Computed values

[HSE06 + transition-state theory with r2SCAN prefactors] low-density amorphous InGaZnO4 (5.53 g/cm³) with an O vacancy, 168-atom sample no. 8 (remark: a learned potential made the glass; not checked against measurements): activation energy of the defect's diffusivity at charge +2, 100 to 400 °C = 1.20 eV, log10 of the diffusion pre-exponential factor D_0 in cm²/s, charge state +2, 100 to 400 °C = -2.6
[HSE06 + transition-state theory with r2SCAN prefactors] interstitial H in amorphous In-Ga oxide (In:Ga = 3:1), 180-atom sample no. 3 (remark: a learned potential made the glass; the activation energy is too high, to judge by measurements): activation energy of the defect's diffusivity at charge +1, 100 to 400 °C = 1.18 eV, log10 of the diffusion pre-exponential factor D_0 in cm²/s, charge state +1, 100 to 400 °C = -1.3
[HSE06 (relaxed in HSE06) + transition-state theory with r2SCAN prefactors] interstitial H in amorphous In-Ga-Zn oxide (In:Ga:Zn = 3:1:2), mean over samples (remark: a learned potential made the glass; the activation energy is too high, to judge by measurements): activation energy of the defect's diffusivity at charge +1, 100 to 400 °C = 1.22 eV
[HSE06 (relaxed in HSE06) + transition-state theory with r2SCAN prefactors] O-vacancy defect in an a-In-Ga-O film composition of In:Ga = 1:5 (atomic), 180-atom sample no. 5 (remark: a learned potential made the glass; not checked against measurements): activation energy of the defect's diffusivity at charge +2, 100 to 400 °C = 1.48 eV, log10 of the diffusion pre-exponential factor D_0 in cm²/s, charge state +2, 100 to 400 °C = -1.3
[DD-PBE0 + transition-state theory with r2SCAN prefactors] an O vacancy in amorphous In-Zn oxide (In:Zn = 2:1), 168-atom sample no. 7 (remark: a learned potential made the glass; not checked against measurements; corrected for the glass's own relaxation): activation energy of the defect's diffusivity at charge +2, 100 to 400 °C = 1.18 eV, log10 of the diffusion pre-exponential factor D_0 in cm²/s, charge state +2, 100 to 400 °C = -1.9
[HSE06 + transition-state theory with r2SCAN prefactors] H at an interstitial site in amorphous Ga-Zn oxide (Ga:Zn = 5:1 at. ratio), 174-atom sample no. 2 (remark: a learned potential made the glass; the activation energy is too high, to judge by measurements): activation energy of the defect's diffusivity at charge +1, 100 to 400 °C = 0.86 eV, log10 of the diffusion pre-exponential factor D_0 in cm²/s, charge state +1, 100 to 400 °C = -2.6
[HSE06 + transition-state theory with r2SCAN prefactors] H interstitial in amorphous In-Ga-Zn-O (In:Ga:Zn = 4:2:3), 168-atom sample no. 6 (remark: a learned potential made the glass; the activation energy is too high, to judge by measurements): activation energy of the defect's diffusivity at charge +1, 100 to 400 °C = 1.18 eV, log10 of the diffusion pre-exponential factor D_0 in cm²/s, charge state +1, 100 to 400 °C = -1.2
[HSE06 + transition-state theory with r2SCAN prefactors] an O vacancy in amorphous In-Ga oxide (In:Ga = 2:1), 180-atom sample no. 7 (remark: a learned potential made the glass; not checked against measurements; corrected for the glass's own relaxation): activation energy of the defect's diffusivity at charge +2, 100 to 400 °C = 1.36 eV, log10 of the diffusion pre-exponential factor D_0 in cm²/s, charge state +2, 100 to 400 °C = -0.7
[HISS + transition-state theory with r2SCAN prefactors] H interstitial in amorphous In-Ga-Zn-O (In:Ga:Zn = 1:1:4), 156-atom sample no. 2 (remark: a learned potential made the glass; the activation energy is too high, to judge by measurements): activation energy of the defect's diffusivity at charge +1, 100 to 400 °C = 1.43 eV, log10 of the diffusion pre-exponential factor D_0 in cm²/s, charge state +1, 100 to 400 °C = -0.9
[DD-PBE0 + transition-state theory with r2SCAN prefactors] an O vacancy in amorphous In-Ga-Zn oxide (In:Ga:Zn = 1:3:2), 168-atom sample no. 5 (remark: a learned potential made the glass; not checked against measurements): activation energy of the defect's diffusivity at charge +2, 100 to 400 °C = 1.70 eV, log10 of the diffusion pre-exponential factor D_0 in cm²/s, charge state +2, 100 to 400 °C = -0.7
[DD-PBE0 + transition-state theory with r2SCAN prefactors] H at an interstitial site in amorphous In-Ga oxide (In:Ga = 1:1 at. ratio), 180-atom sample no. 1 (remark: a learned potential made the glass; the activation energy is too high, to judge by measurements): activation energy of the defect's diffusivity at charge +1, 100 to 400 °C = 1.41 eV, log10 of the diffusion pre-exponential factor D_0 in cm²/s, charge state +1, 100 to 400 °C = -1.5
[HISS + transition-state theory with r2SCAN prefactors] an O vacancy in amorphous In-Zn oxide (In:Zn = 5:1), 174-atom sample no. 5 (remark: a learned potential made the glass; not checked against measurements; corrected for the glass's own relaxation): activation energy of the defect's diffusivity at charge +2, 100 to 400 °C = 1.28 eV, log10 of the diffusion pre-exponential factor D_0 in cm²/s, charge state +2, 100 to 400 °C = 0.2
[r2SCAN + transition-state theory] H at an interstitial site in amorphous Ga-Zn oxide (Ga:Zn = 1:5 at. ratio), 150-atom sample no. 4 (remark: a learned potential made the glass; the activation energy is too high, to judge by measurements): activation energy of the defect's diffusivity at charge +1, 100 to 400 °C = 1.02 eV, log10 of the diffusion pre-exponential factor D_0 in cm²/s, charge state +1, 100 to 400 °C = -1.4
[HSE06 (relaxed in HSE06) + transition-state theory with r2SCAN prefactors] interstitial H in amorphous In-Ga-Zn oxide (In:Ga:Zn = 10:1:1), 177-atom sample no. 4 (remark: a learned potential made the glass; the activation energy is too high, to judge by measurements): activation energy of the defect's diffusivity at charge +1, 100 to 400 °C = 1.44 eV, log10 of the diffusion pre-exponential factor D_0 in cm²/s, charge state +1, 100 to 400 °C = -2.1
[DD-PBE0 + transition-state theory with r2SCAN prefactors] O-vacancy defect in an a-In-Zn-O film composition of In:Zn = 1:5 (atomic), 150-atom sample no. 4 (remark: a learned potential made the glass; not checked against measurements; the highest saddle's energy is only estimated): activation energy of the defect's diffusivity at charge +2, 100 to 400 °C = 1.21 eV, log10 of the diffusion pre-exponential factor D_0 in cm²/s, charge state +2, 100 to 400 °C = -0.9
[r2SCAN + transition-state theory] O-vacancy defect in an a-Ga-Zn-O film composition of Ga:Zn = 2:1 (atomic), 168-atom sample no. 3 (remark: a learned potential made the glass; not checked against measurements): activation energy of the defect's diffusivity at charge +2, 100 to 400 °C = 1.77 eV, log10 of the diffusion pre-exponential factor D_0 in cm²/s, charge state +2, 100 to 400 °C = -0.5
[r2SCAN + transition-state theory] H at an interstitial site in a-In2O3, 180-atom sample no. 6 (remark: a learned potential made the glass; the activation energy is too high, to judge by measurements): activation energy of the defect's diffusivity at charge +1, 100 to 400 °C = 1.38 eV, log10 of the diffusion pre-exponential factor D_0 in cm²/s, charge state +1, 100 to 400 °C = -1.4
[HISS + transition-state theory with r2SCAN prefactors] V_O in amorphous In-Ga-Zn-O (In:Ga:Zn = 1:3:6 at. ratio), 154-atom sample no. 2 (remark: a learned potential made the glass; not checked against measurements; corrected for the glass's own relaxation): activation energy of the defect's diffusivity at charge +2, 100 to 400 °C = 2.24 eV, log10 of the diffusion pre-exponential factor D_0 in cm²/s, charge state +2, 100 to 400 °C = 0.4
[r2SCAN + transition-state theory] V_O in amorphous In-Ga-Zn-O (In:Ga:Zn = 1:1:2 at. ratio), 162-atom sample no. 8 (remark: a learned potential made the glass; not checked against measurements; corrected for the glass's own relaxation): activation energy of the defect's diffusivity at charge +2, 100 to 400 °C = 0.96 eV, log10 of the diffusion pre-exponential factor D_0 in cm²/s, charge state +2, 100 to 400 °C = -2.1
[DD-PBE0 + transition-state theory with r2SCAN prefactors] V_O in amorphous In-Ga-Zn-O (In:Ga:Zn = 3:2:1 at. ratio), 174-atom sample no. 2 (remark: a learned potential made the glass; not checked against measurements; the highest saddle's energy is only estimated; corrected for the glass's own relaxation): activation energy of the defect's diffusivity at charge +2, 100 to 400 °C = 1.45 eV, log10 of the diffusion pre-exponential factor D_0 in cm²/s, charge state +2, 100 to 400 °C = -0.5
[HISS + transition-state theory with r2SCAN prefactors] an O vacancy in amorphous In-Ga-Zn oxide (In:Ga:Zn = 2:1:1), 171-atom sample no. 6 (remark: a learned potential made the glass; not checked against measurements): activation energy of the defect's diffusivity at charge +2, 100 to 400 °C = 1.29 eV, log10 of the diffusion pre-exponential factor D_0 in cm²/s, charge state +2, 100 to 400 °C = -2.2
[HSE06 + transition-state theory with r2SCAN prefactors] H interstitial in amorphous In-Ga-Zn-O (In:Ga:Zn = 1:2:1), 171-atom sample no. 1 (remark: a learned potential made the glass; the activation energy is too high, to judge by measurements): activation energy of the defect's diffusivity at charge +1, 100 to 400 °C = 1.35 eV, log10 of the diffusion pre-exponential factor D_0 in cm²/s, charge state +1, 100 to 400 °C = -0.9
[r2SCAN + transition-state theory] O-vacancy defect in an a-In-Zn-O film composition of In:Zn = 1:1 (atomic), 162-atom sample no. 6 (remark: a learned potential made the glass; not checked against measurements): activation energy of the defect's diffusivity at charge +2, 100 to 400 °C = 1.20 eV, log10 of the diffusion pre-exponential factor D_0 in cm²/s, charge state +2, 100 to 400 °C = -2.7
[r2SCAN + transition-state theory] O-vacancy defect in an a-In-Ga-O film composition of In:Ga = 1:2 (atomic), 180-atom sample no. 7 (remark: a learned potential made the glass; not checked against measurements): activation energy of the defect's diffusivity at charge +2, 100 to 400 °C = 1.75 eV, log10 of the diffusion pre-exponential factor D_0 in cm²/s, charge state +2, 100 to 400 °C = -1.5
[HSE06 + transition-state theory with r2SCAN prefactors] V_O in amorphous In-Ga-Zn-O (In:Ga:Zn = 5:1:6 at. ratio), 162-atom sample no. 7 (remark: a learned potential made the glass; not checked against measurements; the highest saddle's energy is only estimated; corrected for the glass's own relaxation): activation energy of the defect's diffusivity at charge +2, 100 to 400 °C = 1.29 eV, log10 of the diffusion pre-exponential factor D_0 in cm²/s, charge state +2, 100 to 400 °C = -1.4
[r2SCAN + transition-state theory] V_O in amorphous In-Ga-Zn-O (In:Ga:Zn = 1:4:1 at. ratio), 174-atom sample no. 2 (remark: a learned potential made the glass; not checked against measurements): activation energy of the defect's diffusivity at charge +2, 100 to 400 °C = 1.08 eV, log10 of the diffusion pre-exponential factor D_0 in cm²/s, charge state +2, 100 to 400 °C = -1.9
[DD-PBE0 + transition-state theory with r2SCAN prefactors] H at an interstitial site in amorphous Ga-Zn oxide (Ga:Zn = 1:1 at. ratio), 162-atom sample no. 4 (remark: a learned potential made the glass; the activation energy is too high, to judge by measurements): activation energy of the defect's diffusivity at charge +1, 100 to 400 °C = 1.29 eV, log10 of the diffusion pre-exponential factor D_0 in cm²/s, charge state +1, 100 to 400 °C = -1.2
[DD-PBE0 + transition-state theory with r2SCAN prefactors] V_O in amorphous In-Ga-Zn-O (In:Ga:Zn = 2:1:2 at. ratio), 161-atom sample no. 5 (remark: a learned potential made the glass; not checked against measurements; corrected for the glass's own relaxation): activation energy of the defect's diffusivity at charge +2, 100 to 400 °C = 1.40 eV, log10 of the diffusion pre-exponential factor D_0 in cm²/s, charge state +2, 100 to 400 °C = -2.9
[HSE06 + transition-state theory with r2SCAN prefactors] an O vacancy in amorphous Ga-Zn oxide (Ga:Zn = 1:2), mean over samples (remark: a learned potential made the glass; not checked against measurements): activation energy of the defect's diffusivity at charge +2, 100 to 400 °C = 1.53 eV
[HISS + transition-state theory with r2SCAN prefactors] V_O in amorphous In-Ga-Zn-O (In:Ga:Zn = 2:1:3 at. ratio), 162-atom sample no. 1 (remark: a learned potential made the glass; not checked against measurements; corrected for the glass's own relaxation): activation energy of the defect's diffusivity at charge +2, 100 to 400 °C = 1.83 eV, log10 of the diffusion pre-exponential factor D_0 in cm²/s, charge state +2, 100 to 400 °C = -1.3
[HISS + transition-state theory with r2SCAN prefactors] O-vacancy defect in an a-In-Zn-O film composition of In:Zn = 1:3 (atomic), mean over samples (remark: a learned potential made the glass; not checked against measurements): activation energy of the defect's diffusivity at charge +2, 100 to 400 °C = 1.53 eV
[HSE06 (relaxed in HSE06) + transition-state theory with r2SCAN prefactors] V_O in amorphous In-Ga-Zn-O (In:Ga:Zn = 3:1:1 at. ratio), 168-atom sample no. 1 (remark: a learned potential made the glass; not checked against measurements): activation energy of the defect's diffusivity at charge +2, 100 to 400 °C = 1.40 eV, log10 of the diffusion pre-exponential factor D_0 in cm²/s, charge state +2, 100 to 400 °C = -0.6